Relaxed structures from a DFT study of these cases:
- tricarbonyl(trimethylenemethane)ruthenium adsorbed on bare Cu(111)
- the reaction Ru(tmm)(CO)3 → Ru(tmm)(CO)2* + CO* (Ru(tmm)(CO)3 = tricarbonyl(trimethylenemethane)ruthenium) on bare Cu(111)
- the reaction Ru(tmm)(CO)3 → Ru(CO)3* + tmm* (Ru(tmm)(CO)3 = tricarbonyl(trimethylenemethane)ruthenium) on bare Cu(111)
- the reaction Ru(tmm)(CO)3 → C7H5O3Ru* + H* (by C-H scission; Ru(tmm)(CO)3 = tricarbonyl(trimethylenemethane)ruthenium) on bare Cu(111)

They can include metastable forms and reference structures, such as a clean host or a free molecule. Learned potentials proposed many of the starting structures, and made any amorphous part.

A slab (C7Cu64H6O3Ru), relaxed in r2SCAN+rVV10 with the first 32 atoms held:
81
Lattice="10.07 0 0 -5.035 8.7209 0 0 0 27.5" pbc="T T F"
Cu 0 1.454 6
Cu 2.518 1.454 6
Cu 5.035 1.454 6
Cu 7.552 1.454 6
Cu -1.259 3.634 6
Cu 1.259 3.634 6
Cu 3.776 3.634 6
Cu 6.294 3.634 6
Cu -2.518 5.814 6
Cu 0 5.814 6
Cu 2.518 5.814 6
Cu 5.035 5.814 6
Cu -3.776 7.994 6
Cu -1.259 7.994 6
Cu 1.259 7.994 6
Cu 3.776 7.994 6
Cu 1.259 0.727 8.056
Cu 3.776 0.727 8.056
Cu 6.294 0.727 8.056
Cu 8.811 0.727 8.056
Cu 0 2.907 8.056
Cu 2.518 2.907 8.056
Cu 5.035 2.907 8.056
Cu 7.552 2.907 8.056
Cu -1.259 5.087 8.056
Cu 1.259 5.087 8.056
Cu 3.776 5.087 8.056
Cu 6.294 5.087 8.056
Cu -2.518 7.267 8.056
Cu 0 7.267 8.056
Cu 2.518 7.267 8.056
Cu 5.035 7.267 8.056
Cu 2.51 0.006 10.103
Cu 5.028 0.004 10.099
Cu 7.544 0.004 10.099
Cu 10.062 0.006 10.102
Cu 1.251 2.185 10.121
Cu 3.767 2.183 10.103
Cu 6.285 2.187 10.096
Cu 8.804 2.184 10.103
Cu -0.007 4.364 10.103
Cu 2.508 4.364 10.103
Cu 5.03 4.366 10.095
Cu 7.542 4.367 10.095
Cu -1.268 6.544 10.096
Cu 1.251 6.546 10.099
Cu 3.77 6.544 10.097
Cu 6.286 6.542 10.094
Cu -0.023 1.452 12.148
Cu 2.521 1.451 12.15
Cu 5.033 1.458 12.134
Cu 7.536 1.458 12.134
Cu -1.28 3.645 12.123
Cu 3.778 3.645 12.122
Cu 6.284 3.639 12.139
Cu 1.249 3.654 12.149
Cu -2.528 5.819 12.139
Cu -0.013 5.826 12.134
Cu 2.511 5.826 12.134
Cu 5.026 5.819 12.139
Cu -3.786 7.986 12.121
Cu -1.264 7.993 12.134
Cu 1.249 8 12.14
Cu 3.762 7.994 12.134
C 1.25 2.18 14.753
H 0.017 0.397 14.965
H 2.495 0.404 14.958
H -0.91 1.99 14.972
H 3.412 2.004 14.958
H 0.323 4.14 14.974
H 2.166 4.145 14.969
C 0.04 1.476 15.067
C 2.466 1.484 15.058
C 1.246 3.579 15.068
Ru 1.256 2.175 16.833
C 1.26 0.524 17.801
C -0.171 2.987 17.815
C 2.684 3.002 17.804
O 3.552 3.505 18.349
O -3.777 8.239 18.343
O -1.04 3.48 18.367

A slab (C7Cu64H6O3Ru), relaxed in r2SCAN+rVV10 with the first 32 atoms held:
81
Lattice="10.07 0 0 -5.035 8.7209 0 0 0 27.5" pbc="T T F"
Cu 0 1.454 6
Cu 2.518 1.454 6
Cu 5.035 1.454 6
Cu 7.552 1.454 6
Cu -1.259 3.634 6
Cu 1.259 3.634 6
Cu 3.776 3.634 6
Cu 6.294 3.634 6
Cu -2.518 5.814 6
Cu 0 5.814 6
Cu 2.518 5.814 6
Cu 5.035 5.814 6
Cu -3.776 7.994 6
Cu -1.259 7.994 6
Cu 1.259 7.994 6
Cu 3.776 7.994 6
Cu 1.259 0.727 8.056
Cu 3.776 0.727 8.056
Cu 6.294 0.727 8.056
Cu 8.811 0.727 8.056
Cu 0 2.907 8.056
Cu 2.518 2.907 8.056
Cu 5.035 2.907 8.056
Cu 7.552 2.907 8.056
Cu -1.259 5.087 8.056
Cu 1.259 5.087 8.056
Cu 3.776 5.087 8.056
Cu 6.294 5.087 8.056
Cu -2.518 7.267 8.056
Cu 0 7.267 8.056
Cu 2.518 7.267 8.056
Cu 5.035 7.267 8.056
Cu -0.005 0.022 10.09
Cu 2.508 0.022 10.088
Cu 5.028 0.002 10.087
Cu 7.545 0.002 10.089
Cu -1.253 2.187 10.108
Cu 1.252 2.216 10.118
Cu 3.757 2.186 10.106
Cu 6.287 2.186 10.084
Cu 2.491 4.367 10.149
Cu 5.024 4.359 10.083
Cu 7.549 4.359 10.085
Cu -1.244 6.529 10.113
Cu 1.252 6.533 10.13
Cu 3.747 6.53 10.114
Cu 6.287 6.542 10.065
Cu 0.012 4.367 10.152
Cu 5.034 1.461 12.122
Cu 7.535 1.462 12.122
Cu -1.31 3.642 12.121
Cu 3.809 3.641 12.117
Cu 6.284 3.628 12.135
Cu -2.55 5.803 12.097
Cu 5.049 5.803 12.095
Cu -3.785 7.959 12.058
Cu -1.273 8.015 12.084
Cu 1.247 8.022 12.097
Cu 3.773 8.015 12.087
Cu -0.016 1.473 12.152
Cu 2.515 1.471 12.152
Cu 1.25 3.61 12.334
Cu -0.033 5.804 12.265
Cu 2.53 5.803 12.262
C 1.258 1.943 13.898
H 0.378 1.301 14.098
H 2.134 1.295 14.097
C -0.311 6.434 14.311
C 2.791 6.466 14.289
Ru 1.254 5.305 14.61
O -1.195 7.094 14.688
O 3.657 7.157 14.659
C 1.263 3.021 14.903
H -0.878 3.307 14.944
H 3.402 3.321 14.916
C 0.059 3.584 15.423
C 2.47 3.593 15.406
C 1.262 5.975 16.376
H -0.014 3.757 16.49
H 2.555 3.764 16.472
O 1.269 6.423 17.428

A slab (C7Cu64H6O3Ru), relaxed in r2SCAN+rVV10 with the first 32 atoms held:
81
Lattice="10.07 0 0 -5.035 8.7209 0 0 0 27.5" pbc="T T F"
Cu 0 1.454 6
Cu 2.518 1.454 6
Cu 5.035 1.454 6
Cu 7.552 1.454 6
Cu -1.259 3.634 6
Cu 1.259 3.634 6
Cu 3.776 3.634 6
Cu 6.294 3.634 6
Cu -2.518 5.814 6
Cu 0 5.814 6
Cu 2.518 5.814 6
Cu 5.035 5.814 6
Cu -3.776 7.994 6
Cu -1.259 7.994 6
Cu 1.259 7.994 6
Cu 3.776 7.994 6
Cu 1.259 0.727 8.056
Cu 3.776 0.727 8.056
Cu 6.294 0.727 8.056
Cu 8.811 0.727 8.056
Cu 0 2.907 8.056
Cu 2.518 2.907 8.056
Cu 5.035 2.907 8.056
Cu 7.552 2.907 8.056
Cu -1.259 5.087 8.056
Cu 1.259 5.087 8.056
Cu 3.776 5.087 8.056
Cu 6.294 5.087 8.056
Cu -2.518 7.267 8.056
Cu 0 7.267 8.056
Cu 2.518 7.267 8.056
Cu 5.035 7.267 8.056
Cu 2.507 0.006 10.098
Cu 5.027 0.006 10.099
Cu 7.547 0.005 10.098
Cu 10.062 0.005 10.099
Cu 1.25 2.183 10.098
Cu 3.767 2.185 10.1
Cu 6.286 2.185 10.1
Cu 8.804 2.182 10.097
Cu -0.008 4.367 10.107
Cu 2.51 4.364 10.1
Cu 5.027 4.366 10.1
Cu 7.543 4.365 10.1
Cu -1.265 6.544 10.109
Cu 1.249 6.545 10.107
Cu 3.77 6.547 10.098
Cu 6.284 6.547 10.1
Cu -0.01 1.458 12.14
Cu 2.507 1.46 12.141
Cu 5.025 1.465 12.136
Cu 7.543 1.459 12.141
Cu -1.275 3.629 12.126
Cu 1.254 3.63 12.131
Cu 3.769 3.638 12.138
Cu 6.28 3.637 12.137
Cu -2.538 5.818 12.134
Cu 2.519 5.819 12.128
Cu 5.025 5.82 12.142
Cu -3.787 8.001 12.139
Cu -1.273 8.012 12.128
Cu 1.254 8.01 12.129
Cu 3.768 8 12.14
Cu -0.009 5.818 12.151
C -0.117 5.937 14.799
H 0.991 4.072 14.996
H -1.479 4.257 15.037
H 2.027 5.595 14.975
H -2.279 5.915 15.043
H 0.951 7.826 14.982
H -0.885 7.963 15.012
C 1.045 5.151 15.1
C -1.37 5.331 15.141
C -0.007 7.333 15.11
Ru -0.08 5.946 16.88
C 1.426 6.661 17.819
C -0.192 4.306 17.859
C -1.42 6.885 17.872
O 2.346 7.091 18.342
O -0.262 3.306 18.408
O -2.237 7.456 18.431

A slab (C7Cu64H6O3Ru), relaxed in r2SCAN+rVV10 with the first 32 atoms held:
81
Lattice="10.07 0 0 -5.035 8.7209 0 0 0 27.5" pbc="T T F"
Cu 0 1.454 6
Cu 2.518 1.454 6
Cu 5.035 1.454 6
Cu 7.552 1.454 6
Cu -1.259 3.634 6
Cu 1.259 3.634 6
Cu 3.776 3.634 6
Cu 6.294 3.634 6
Cu -2.518 5.814 6
Cu 0 5.814 6
Cu 2.518 5.814 6
Cu 5.035 5.814 6
Cu -3.776 7.994 6
Cu -1.259 7.994 6
Cu 1.259 7.994 6
Cu 3.776 7.994 6
Cu 1.259 0.727 8.056
Cu 3.776 0.727 8.056
Cu 6.294 0.727 8.056
Cu 8.811 0.727 8.056
Cu 0 2.907 8.056
Cu 2.518 2.907 8.056
Cu 5.035 2.907 8.056
Cu 7.552 2.907 8.056
Cu -1.259 5.087 8.056
Cu 1.259 5.087 8.056
Cu 3.776 5.087 8.056
Cu 6.294 5.087 8.056
Cu -2.518 7.267 8.056
Cu 0 7.267 8.056
Cu 2.518 7.267 8.056
Cu 5.035 7.267 8.056
Cu -0.003 0.005 10.093
Cu 2.527 0.013 10.142
Cu 5.012 0.015 10.141
Cu 7.541 0.003 10.087
Cu 1.269 2.175 10.115
Cu 3.767 2.165 10.143
Cu 6.268 2.174 10.115
Cu 8.805 2.186 10.08
Cu -0.009 4.366 10.081
Cu 2.512 4.362 10.089
Cu 5.025 4.36 10.092
Cu 7.545 4.363 10.08
Cu 1.248 6.549 10.092
Cu 3.768 6.545 10.091
Cu 6.287 6.549 10.088
Cu -1.266 6.566 10.115
Cu 7.568 1.447 12.1
Cu -0.033 1.452 12.106
Cu -1.269 3.639 12.096
Cu 1.246 3.667 12.102
Cu 3.76 3.677 12.115
Cu 6.29 3.662 12.104
Cu -2.55 5.804 12.099
Cu 0.007 5.803 12.107
Cu 2.515 5.823 12.134
Cu 5.018 5.824 12.133
Cu -3.817 7.976 12.116
Cu 1.285 7.986 12.115
Cu 3.765 7.992 12.134
Cu 2.475 1.471 12.253
Cu 5.052 1.48 12.256
Cu -1.265 7.971 12.253
C 1.953 1.566 14.147
C -1.064 7.48 14.149
C 5.374 1.895 14.161
Ru 3.765 0.736 14.619
O 1 1.957 14.708
O 6.191 2.531 14.71
O -0.92 6.458 14.704
C 5.022 0.162 16.373
C 3.615 2.111 16.373
C -2.406 8.637 16.361
H 1.635 0.335 16.45
H 5.909 0.773 16.473
H 2.643 2.576 16.461
H 4.475 2.761 16.473
H -2.322 7.562 16.45
H 0.123 7.813 16.462
C 3.753 0.728 16.698

A slab (C7Cu64H6O3Ru), relaxed in r2SCAN+rVV10 with the first 32 atoms held:
81
Lattice="10.07 0 0 -5.035 8.7209 0 0 0 27.5" pbc="T T F"
Cu 0 1.454 6
Cu 2.518 1.454 6
Cu 5.035 1.454 6
Cu 7.552 1.454 6
Cu -1.259 3.634 6
Cu 1.259 3.634 6
Cu 3.776 3.634 6
Cu 6.294 3.634 6
Cu -2.518 5.814 6
Cu 0 5.814 6
Cu 2.518 5.814 6
Cu 5.035 5.814 6
Cu -3.776 7.994 6
Cu -1.259 7.994 6
Cu 1.259 7.994 6
Cu 3.776 7.994 6
Cu 1.259 0.727 8.056
Cu 3.776 0.727 8.056
Cu 6.294 0.727 8.056
Cu 8.811 0.727 8.056
Cu 0 2.907 8.056
Cu 2.518 2.907 8.056
Cu 5.035 2.907 8.056
Cu 7.552 2.907 8.056
Cu -1.259 5.087 8.056
Cu 1.259 5.087 8.056
Cu 3.776 5.087 8.056
Cu 6.294 5.087 8.056
Cu -2.518 7.267 8.056
Cu 0 7.267 8.056
Cu 2.518 7.267 8.056
Cu 5.035 7.267 8.056
Cu 2.515 0.002 10.091
Cu 5.042 0.013 10.147
Cu 7.53 0.012 10.137
Cu 10.062 0.004 10.084
Cu 1.252 2.186 10.076
Cu 3.784 2.173 10.115
Cu 6.284 2.169 10.14
Cu 8.784 2.174 10.114
Cu -0.007 4.365 10.075
Cu 2.507 4.365 10.093
Cu 5.027 4.361 10.091
Cu 7.544 4.365 10.085
Cu 3.765 6.546 10.093
Cu 6.286 6.546 10.092
Cu -1.267 6.551 10.09
Cu 1.249 6.566 10.116
Cu 2.477 1.442 12.099
Cu 0.004 1.455 12.1
Cu 1.234 3.632 12.1
Cu -1.266 3.654 12.1
Cu 3.762 3.659 12.109
Cu 6.294 3.674 12.106
Cu -2.533 5.821 12.137
Cu -0.041 5.801 12.098
Cu 2.52 5.805 12.115
Cu 5.035 5.824 12.128
Cu -3.787 7.994 12.137
Cu -1.296 7.983 12.127
Cu 3.803 7.994 12.104
Cu 7.553 1.466 12.238
Cu 5.01 1.471 12.259
Cu 1.252 7.982 12.259
C 4.544 1.949 14.082
C 1.532 7.364 14.086
H 8.916 1.181 14.546
H 8.003 2.777 14.514
O 3.767 2.635 14.631
O 1.821 6.354 14.609
Ru 5.967 0.538 14.716
C 8.018 1.732 14.809
C -0.55 8.374 15.464
C 7.36 1.381 16.026
H 6.013 3.078 15.961
O -1.413 7.853 16.008
H 3.126 8.085 16.061
C 6.147 2.065 16.319
C 7.341 0 16.37
H 5.58 1.79 17.199
H 1.763 8.403 17.252

A slab (C7Cu64H6O3Ru), relaxed in r2SCAN+rVV10 with the first 32 atoms held:
81
Lattice="10.07 0 0 -5.035 8.7209 0 0 0 27.5" pbc="T T F"
Cu 0 1.454 6
Cu 2.518 1.454 6
Cu 5.035 1.454 6
Cu 7.552 1.454 6
Cu -1.259 3.634 6
Cu 1.259 3.634 6
Cu 3.776 3.634 6
Cu 6.294 3.634 6
Cu -2.518 5.814 6
Cu 0 5.814 6
Cu 2.518 5.814 6
Cu 5.035 5.814 6
Cu -3.776 7.994 6
Cu -1.259 7.994 6
Cu 1.259 7.994 6
Cu 3.776 7.994 6
Cu 1.259 0.727 8.056
Cu 3.776 0.727 8.056
Cu 6.294 0.727 8.056
Cu 8.811 0.727 8.056
Cu 0 2.907 8.056
Cu 2.518 2.907 8.056
Cu 5.035 2.907 8.056
Cu 7.552 2.907 8.056
Cu -1.259 5.087 8.056
Cu 1.259 5.087 8.056
Cu 3.776 5.087 8.056
Cu 6.294 5.087 8.056
Cu -2.518 7.267 8.056
Cu 0 7.267 8.056
Cu 2.518 7.267 8.056
Cu 5.035 7.267 8.056
Cu 2.504 0.002 10.083
Cu 5.027 0.001 10.088
Cu 7.55 0 10.082
Cu 10.062 0.006 10.088
Cu -1.262 2.206 10.114
Cu 1.246 2.203 10.115
Cu 3.766 2.186 10.088
Cu 6.289 2.187 10.088
Cu -2.507 4.36 10.117
Cu 2.49 4.358 10.114
Cu 5.029 4.371 10.083
Cu -1.25 6.531 10.115
Cu 1.237 6.531 10.115
Cu 3.767 6.544 10.088
Cu 6.288 6.544 10.089
Cu -0.007 4.365 10.18
Cu -0.015 1.427 12.115
Cu 2.517 1.437 12.105
Cu 7.535 1.435 12.1
Cu 5.025 1.459 12.104
Cu 3.791 3.646 12.102
Cu 6.259 3.643 12.104
Cu -2.553 5.84 12.116
Cu 2.537 5.831 12.116
Cu 5.025 5.826 12.13
Cu -3.792 7.997 12.13
Cu -1.287 8.018 12.101
Cu 1.263 8.019 12.103
Cu 3.772 7.996 12.129
Cu -1.299 3.627 12.255
Cu 1.277 3.618 12.252
Cu -0.006 5.852 12.255
C 1.644 3.247 14.149
C -1.788 3.498 14.165
C 0.131 6.342 14.162
Ru -0.004 4.362 14.625
O 2.482 2.647 14.707
O 7.34 3.068 14.714
O 0.229 7.372 14.712
C -0.095 2.972 16.373
C 1.256 4.965 16.371
C -1.144 5.137 16.383
H 0.783 2.346 16.459
H -1.054 2.481 16.471
H 2.163 4.381 16.457
H -2.124 4.688 16.48
H 1.358 6.038 16.466
H -1.091 6.213 16.478
C 0.008 4.357 16.704

A slab (C7Cu64H6O3Ru), relaxed in r2SCAN+rVV10 with the first 32 atoms held:
81
Lattice="10.07 0 0 -5.035 8.7209 0 0 0 27.5" pbc="T T F"
Cu 0 1.454 6
Cu 2.518 1.454 6
Cu 5.035 1.454 6
Cu 7.552 1.454 6
Cu -1.259 3.634 6
Cu 1.259 3.634 6
Cu 3.776 3.634 6
Cu 6.294 3.634 6
Cu -2.518 5.814 6
Cu 0 5.814 6
Cu 2.518 5.814 6
Cu 5.035 5.814 6
Cu -3.776 7.994 6
Cu -1.259 7.994 6
Cu 1.259 7.994 6
Cu 3.776 7.994 6
Cu 1.259 0.727 8.056
Cu 3.776 0.727 8.056
Cu 6.294 0.727 8.056
Cu 8.811 0.727 8.056
Cu 0 2.907 8.056
Cu 2.518 2.907 8.056
Cu 5.035 2.907 8.056
Cu 7.552 2.907 8.056
Cu -1.259 5.087 8.056
Cu 1.259 5.087 8.056
Cu 3.776 5.087 8.056
Cu 6.294 5.087 8.056
Cu -2.518 7.267 8.056
Cu 0 7.267 8.056
Cu 2.518 7.267 8.056
Cu 5.035 7.267 8.056
Cu 0.001 0.012 10.108
Cu 7.542 0.012 10.107
Cu -1.264 2.195 10.091
Cu 1.216 2.2 10.095
Cu 3.772 2.172 10.089
Cu 6.326 2.199 10.095
Cu 2.519 4.342 10.123
Cu 5.024 4.344 10.124
Cu -0.002 4.369 10.099
Cu 7.545 4.369 10.099
Cu -3.771 6.536 10.105
Cu 1.244 6.536 10.103
Cu 3.771 6.534 10.07
Cu -2.517 8.714 10.088
Cu -0.01 8.714 10.09
Cu -1.263 6.547 10.184
Cu 2.391 1.452 12.045
Cu 5.146 1.455 12.051
Cu -1.268 3.645 12.085
Cu 2.542 5.824 12.108
Cu 4.997 5.823 12.11
Cu -3.79 7.983 12.132
Cu 1.257 7.984 12.131
Cu 3.769 7.954 12.116
Cu -0.06 1.423 12.187
Cu 7.595 1.423 12.182
Cu 3.768 3.587 12.243
Cu 1.267 3.672 12.213
Cu 6.27 3.672 12.209
Cu -2.569 5.816 12.202
Cu 0.039 5.814 12.2
Cu -1.266 8.055 12.25
C -1.256 2.215 14
C -2.503 4.384 14.024
C -0.004 4.383 14.022
Ru 3.76 1.604 14.079
C -1.254 3.662 14.109
H -0.356 1.722 14.378
H 7.912 1.726 14.377
H 0.873 3.847 14.396
H 6.689 3.847 14.393
H -2.475 5.413 14.395
H -0.033 5.413 14.392
C 3.753 3.306 14.877
C 2.331 0.8 15.017
C 5.199 0.83 15.024
O 3.75 4.292 15.479
O 1.482 0.335 15.642
O 6.056 0.38 15.649

A slab (C7Cu64H6O3Ru), relaxed in r2SCAN+rVV10 with the first 32 atoms held:
81
Lattice="10.07 0 0 -5.035 8.7209 0 0 0 27.5" pbc="T T F"
Cu 0 1.454 6
Cu 2.518 1.454 6
Cu 5.035 1.454 6
Cu 7.552 1.454 6
Cu -1.259 3.634 6
Cu 1.259 3.634 6
Cu 3.776 3.634 6
Cu 6.294 3.634 6
Cu -2.518 5.814 6
Cu 0 5.814 6
Cu 2.518 5.814 6
Cu 5.035 5.814 6
Cu -3.776 7.994 6
Cu -1.259 7.994 6
Cu 1.259 7.994 6
Cu 3.776 7.994 6
Cu 1.259 0.727 8.056
Cu 3.776 0.727 8.056
Cu 6.294 0.727 8.056
Cu 8.811 0.727 8.056
Cu 0 2.907 8.056
Cu 2.518 2.907 8.056
Cu 5.035 2.907 8.056
Cu 7.552 2.907 8.056
Cu -1.259 5.087 8.056
Cu 1.259 5.087 8.056
Cu 3.776 5.087 8.056
Cu 6.294 5.087 8.056
Cu -2.518 7.267 8.056
Cu 0 7.267 8.056
Cu 2.518 7.267 8.056
Cu 5.035 7.267 8.056
Cu -0.001 0.008 10.078
Cu 7.544 0.006 10.082
Cu -1.263 2.188 10.09
Cu 1.251 2.208 10.115
Cu 3.772 2.189 10.102
Cu 6.288 2.187 10.09
Cu -2.521 4.366 10.082
Cu 0.01 4.357 10.117
Cu 2.513 4.36 10.126
Cu 5.023 4.363 10.112
Cu -1.267 6.547 10.117
Cu 1.251 6.544 10.088
Cu 3.769 6.542 10.099
Cu 6.268 6.532 10.129
Cu -2.516 8.715 10.108
Cu -0.031 8.71 10.105
Cu 5.057 1.448 12.097
Cu -0.012 1.462 12.116
Cu 2.491 1.451 12.101
Cu 7.555 1.462 12.127
Cu -1.269 3.637 12.118
Cu 6.312 3.633 12.116
Cu -2.551 5.789 12.13
Cu -0.004 5.811 12.131
Cu 2.496 5.859 12.126
Cu -3.82 7.996 12.118
Cu 1.267 8.016 12.092
Cu 3.77 8.027 12.093
Cu 3.803 3.6 12.172
Cu 4.986 5.801 12.226
Cu -1.275 7.992 12.221
Cu 1.269 3.658 12.264
C -1.404 7.81 14.035
Ru 2.805 4.586 14.368
C 3.917 3.065 14.53
H 4.61 6.969 14.484
H 2.155 7.467 14.533
C 1.157 3.674 14.599
O 4.572 2.199 14.931
O 0.223 3.187 15.079
C 4.405 6.093 15.091
C 2.024 6.594 15.163
O -1.475 7.696 15.169
H 5.274 5.598 15.509
H 1.056 6.496 15.64
C 3.171 6.046 15.814
C 2.938 4.853 16.557
H 3.781 4.332 16.995
H 1.984 4.719 17.052

A slab (C7Cu64H6O3Ru), relaxed in r2SCAN+rVV10 with the first 32 atoms held:
81
Lattice="10.07 0 0 -5.035 8.7209 0 0 0 27.5" pbc="T T F"
Cu 0 1.454 6
Cu 2.518 1.454 6
Cu 5.035 1.454 6
Cu 7.552 1.454 6
Cu -1.259 3.634 6
Cu 1.259 3.634 6
Cu 3.776 3.634 6
Cu 6.294 3.634 6
Cu -2.518 5.814 6
Cu 0 5.814 6
Cu 2.518 5.814 6
Cu 5.035 5.814 6
Cu -3.776 7.994 6
Cu -1.259 7.994 6
Cu 1.259 7.994 6
Cu 3.776 7.994 6
Cu 1.259 0.727 8.056
Cu 3.776 0.727 8.056
Cu 6.294 0.727 8.056
Cu 8.811 0.727 8.056
Cu 0 2.907 8.056
Cu 2.518 2.907 8.056
Cu 5.035 2.907 8.056
Cu 7.552 2.907 8.056
Cu -1.259 5.087 8.056
Cu 1.259 5.087 8.056
Cu 3.776 5.087 8.056
Cu 6.294 5.087 8.056
Cu -2.518 7.267 8.056
Cu 0 7.267 8.056
Cu 2.518 7.267 8.056
Cu 5.035 7.267 8.056
Cu 2.51 0.024 10.112
Cu 7.543 0.005 10.089
Cu 1.251 2.196 10.112
Cu 3.761 2.177 10.108
Cu 6.288 2.186 10.085
Cu 8.809 2.18 10.098
Cu 0.017 4.345 10.14
Cu 2.491 4.35 10.132
Cu -2.523 4.388 10.109
Cu 5.03 4.362 10.086
Cu -1.263 6.541 10.085
Cu 1.251 6.547 10.095
Cu 3.771 6.543 10.084
Cu 6.29 6.544 10.081
Cu -5.018 8.717 10.114
Cu -0.026 8.716 10.114
Cu -0.033 1.434 12.112
Cu 5.029 1.46 12.122
Cu 7.53 1.458 12.123
Cu 6.288 3.64 12.129
Cu -1.299 3.652 12.11
Cu 3.808 3.658 12.11
Cu 0.005 5.817 12.112
Cu 2.516 5.83 12.108
Cu 5.015 5.813 12.115
Cu 1.244 8.01 12.119
Cu 3.761 7.993 12.11
Cu 2.495 1.492 12.197
Cu -2.523 5.823 12.186
Cu -3.782 7.966 12.166
Cu -1.266 8 12.179
Cu 1.265 3.661 12.382
H -2.528 7.283 13.126
C 1.287 2.18 13.762
H 0.294 1.704 13.947
H 3.739 3.204 14.458
C 2.028 1.969 14.992
C 1.697 5.592 15.033
O 2.056 6.681 15.002
C 3.152 2.805 15.281
Ru 1.176 3.809 15.536
C -0.734 4.086 15.542
O -1.866 4.229 15.597
H 0.299 1.105 15.979
C 1.233 1.632 16.129
H 3.691 2.65 16.209
H 1.721 1.476 17.084
C 1.422 4.263 17.345
O 1.57 4.497 18.455

A slab (C7Cu64H6O3Ru), relaxed in r2SCAN+rVV10 with the first 32 atoms held:
81
Lattice="10.07 0 0 -5.035 8.7209 0 0 0 27.5" pbc="T T F"
Cu 0 1.454 6
Cu 2.518 1.454 6
Cu 5.035 1.454 6
Cu 7.552 1.454 6
Cu -1.259 3.634 6
Cu 1.259 3.634 6
Cu 3.776 3.634 6
Cu 6.294 3.634 6
Cu -2.518 5.814 6
Cu 0 5.814 6
Cu 2.518 5.814 6
Cu 5.035 5.814 6
Cu -3.776 7.994 6
Cu -1.259 7.994 6
Cu 1.259 7.994 6
Cu 3.776 7.994 6
Cu 1.259 0.727 8.056
Cu 3.776 0.727 8.056
Cu 6.294 0.727 8.056
Cu 8.811 0.727 8.056
Cu 0 2.907 8.056
Cu 2.518 2.907 8.056
Cu 5.035 2.907 8.056
Cu 7.552 2.907 8.056
Cu -1.259 5.087 8.056
Cu 1.259 5.087 8.056
Cu 3.776 5.087 8.056
Cu 6.294 5.087 8.056
Cu -2.518 7.267 8.056
Cu 0 7.267 8.056
Cu 2.518 7.267 8.056
Cu 5.035 7.267 8.056
Cu 2.496 0.005 10.064
Cu 5.081 0.022 10.089
Cu 7.53 0.017 10.136
Cu 10.049 0.004 10.083
Cu 1.272 2.162 10.118
Cu 6.276 2.197 10.11
Cu 8.787 2.183 10.115
Cu -2.526 4.397 10.138
Cu 0.001 4.355 10.085
Cu 2.507 4.359 10.092
Cu 5.022 4.363 10.091
Cu -3.772 6.544 10.108
Cu -1.267 6.522 10.062
Cu 3.77 6.545 10.096
Cu 1.249 6.566 10.109
Cu 3.777 2.147 10.171
Cu -1.197 8.003 11.945
Cu -0.041 1.467 12.13
Cu 1.25 3.618 12.117
Cu -1.266 3.66 12.124
Cu 3.761 3.653 12.119
Cu 6.28 3.711 12.115
Cu -0.009 5.782 12.096
Cu 2.511 5.79 12.133
Cu 5.016 5.827 12.135
Cu -3.869 8.013 12.109
Cu 3.75 8 12.116
Cu 7.524 1.509 12.18
Cu 2.505 1.399 12.271
Cu 5.075 1.486 12.282
Cu -2.517 5.919 12.323
Cu 1.26 7.91 12.285
C 6.073 1.33 14.143
H 7.15 1.56 14.222
Ru -2.331 8.111 14.168
C 1.702 7.67 14.308
C 2.597 1.344 14.374
C -1.98 6.205 14.427
H 2.747 7.981 14.373
H 5.505 2.113 14.646
C 0.744 8.694 14.575
H 1.518 6.693 14.743
O 2.602 2.321 15.004
O -1.707 5.259 15.043
C -0.46 8.399 15.352
C -3.591 7.989 15.542
H -0.345 7.484 15.927
H 4.33 0.512 16.006
O -4.418 7.909 16.335
